compound, space group, theory, calculated band gap [eV]
tetragonal Ag2GaBO4, I-4, DFT-r2SCAN, 0.91
triclinic NaBaAgSnTe3S, P1, HISS, 1.86